YbOsB4 (space group Pbam) was studied in r²SCAN, where its states at Fermi level with spin-orbit coupling equals 0.58 per eV per atom.
Within r²SCAN+rVV10, Rb3PS4 (space group Pnma) is found to have an electrons per atom (filled shells, Rb 4p) of 6.0, a band centre from the valence band top (filled shells, Rb 4p) of -10.14 eV, an electrons per atom (filled shells, P 3p) of 2.8, an electrons per atom (filled shells, S 3p) of 4.9 and a band centre from the valence band top (filled shells, S 3p) of -1.60 eV.
YPd7Te2 (space group I4/mmm) was studied in r²SCAN, where its elastic constant (C11) equals 138 GPa, its elastic constant (C12) equals 111 GPa, its elastic constant (C13) equals 113 GPa, its elastic constant (C33) equals 150 GPa, its elastic constant (C44) equals 52.5 GPa and its elastic constant (C66) equals 33.3 GPa.
Within r²SCAN, Hf3Ir2CuAl3 (space group P-62m) is found to have an elastic constant (C11) of 279 GPa, an elastic constant (C12) of 105 GPa, an elastic constant (C13) of 141 GPa, an elastic constant (C33) of 201 GPa and an elastic constant (C44) of 117 GPa.
Within r²SCAN+rVV10 shifted to the HSE06 gap, elpasolite Cs2NaLaCl6 is found to have a refractive index at long wavelengths of 1.65, an electronic permittivity of 2.73, a refractive index at 589 nm of 1.67, a Abbe number of 46, an onset of direct absorption at 1 per μm of 6.61 eV and a calculated onset above band gap of 0.08 eV.
YSc3C2S2 (space group P3m1) was studied in r²SCAN shifted to the HSE06 gap, where its calculated onset above band gap equals 0.72 eV, its onset of direct absorption at 10 per μm equals 1.36 eV, its direct absorption at 589 nm equals 18 per μm and its efficiency of an ideal solar cell 0.5 μm thick by direct absorption equals 7.8 %.
KBiSnS3 (space group P21/m) was studied in r²SCAN+rVV10, where its formation energy equals -0.77 eV per atom.
Na3Cr(CO3)(PO4) (space group P21/m) was studied in r²SCAN+U, where its energy above hull equals 56 meV/atom and its density equals 2.98 g/cm³.
Ba2Ni2Ga (space group R-3m) was studied in r²SCAN+rVV10, where its shear modulus equals 9.7 GPa, its Young's modulus equals 26.1 GPa, its Poisson ratio equals 0.35, its density equals 5.48 g/cm³, its hydrostatic bulk modulus equals 25.6 GPa and its universal anisotropy index equals 23.
Within r²SCAN, Zr2As2TeSe (space group Imm2) is found to have an elastic constant (C44) of 55.6 GPa, an elastic constant (C55) of 84.7 GPa and an elastic constant (C66) of 50.7 GPa.
HfNbGaC (space group P-3m1) was studied in r²SCAN, where its electrons per atom (filled shells, Ga 4p) equals 2.2, its band centre from the Fermi level (filled shells, Ga 4p) equals -2.55 eV, its electrons per atom (filled shells, C 2p) equals 3.2 and its band centre from the Fermi level (filled shells, C 2p) equals -4.05 eV.
Sc4Pd3Ga16 (space group P4/mmm) was studied in r²SCAN, where its absorption of a small sphere in water (400 to 700 nm) equals 11 μm²/μm³ and its absorption of a small sphere in water (700 to 1350 nm) equals 3.2 μm²/μm³.
Within r²SCAN, La4MgZn2 (space group R-3m) is found to have a states at the Fermi level per eV per atom of its element (La 5d) of 1.35, a states at the Fermi level per eV per atom of its element (La 4f) of 0.11 and a states at the Fermi level per eV per atom of its element (Zn 3d) of 0.019.
Ca2PdSi2 (space group C2/m) was studied in r²SCAN, where its absorption of a small sphere in water (400 to 700 nm) equals 17 μm²/μm³ and its absorption of a small sphere in water (700 to 1350 nm) equals 9.8 μm²/μm³.
Within r²SCAN, AgPd3O6 (space group Cmmm) is found to have a magnetisation of 0.083 T and a spin polarisation at Fermi level of -18 %.
HfCrSi (space group P-62m) was studied in r²SCAN, where its states at Fermi level with spin-orbit coupling equals 0.34 per eV per atom and its cohesive energy with spin-orbit coupling equals 5.31 eV/atom.
NiInSe2 (space group Cc) was studied in r²SCAN, where its log moment slope with log volume equals 0.43 and its hydrostatic bulk modulus equals 58.3 GPa.
Within r²SCAN+rVV10, Rb4Tl2S5 (space group P-1) is found to have an energy above hull of 0.0 meV/atom, a cohesive energy of 3.10 eV/atom, a density of 4.33 g/cm³ and a formation energy with spin-orbit coupling of -0.970 eV/atom.
Within r²SCAN, CrFeB (space group P-62m) is found to have a formation energy of -0.15 eV per atom.
Pt8Cu3B2 (space group C2/m) was studied in r²SCAN, where its states at the Fermi level equals 0.41 per eV per atom.
Within r²SCAN, PdF4 (space group Fdd2) is found to have an elastic constant (C11) of 74.4 GPa, an elastic constant (C12) of 51.3 GPa, an elastic constant (C13) of 22.4 GPa, an elastic constant (C22) of 96.0 GPa, an elastic constant (C23) of 32.5 GPa and an elastic constant (C33) of 35.9 GPa.
Within r²SCAN, Ca3Pd2 (space group R-3) is found to have a colour CIELAB (L*) of 78, a colour CIELAB (a*) of 5, a colour CIELAB (b*) of 8 and a colour CIELAB (C*) of 10.
Within r²SCAN+U, MnFeV4O12 (space group C2) is found to have an elastic constant (C11) of 103 GPa, an elastic constant (C12) of 44.6 GPa, an elastic constant (C13) of 39.9 GPa, an elastic constant (C22) of 81.8 GPa, an elastic constant (C23) of 34.3 GPa and an elastic constant (C33) of 110 GPa.
Bi2GeO5 (space group Cm) was studied in r²SCAN, where its electron density of states mass equals 0.58 m_e, its effective density of conduction states at 300 K equals 1.1e+19 per cm³, its distance to the next conduction band equals 1.64 eV, its hole mass equals 2.7 m_e, its hole density of states mass equals 3.3 m_e and its effective density of valence states at 300 K equals 1.5e+20 per cm³.
Within r²SCAN+rVV10, C15H16N2O6 (space group P21) is found to have an energy above hull of 296 meV/atom, a cohesive energy of 4.87 eV/atom and a density of 1.51 g/cm³.
Within r²SCAN, Sr3Rh2O7 (space group I4/mmm) is found to have a nearest neighbours (Rh–O) of 1.95 Å and a nearest neighbours (Sr–O) of 2.44 Å.
Within r²SCAN+rVV10, RbAgZrTe3 (space group P21/m) is found to have an energy above hull of 0.0 meV/atom, a cohesive energy of 3.87 eV/atom, a density of 5.76 g/cm³ and a formation energy with spin-orbit coupling of -0.948 eV/atom.
Mg8IrZn2 (space group Imm2) was studied in r²SCAN, where its colour CIELAB (L*) equals 88, its colour CIELAB (a*) equals 1, its colour CIELAB (b*) equals 1 and its colour CIELAB (C*) equals 2.
C3HClS3 (space group P21/c) was studied in r²SCAN+rVV10, where its formation energy equals 0.14 eV per atom.
Y6Ru2Ga (space group Immm) was studied in r²SCAN, where its reflectance (450 nm) equals 57 %, its reflectance (550 nm) equals 55 %, its reflectance (633 nm) equals 56 % and its reflectance (650 nm) equals 57 %.
Rh4SnSb3 (space group Pm) was studied in r²SCAN, where its volume equals 18.5 Å³ per atom.
Within r²SCAN, Ta5WAs2 (space group Immm) is found to have a nearest neighbours (Ta–As) of 2.63 Å and a nearest neighbours (Ta–W) of 2.78 Å.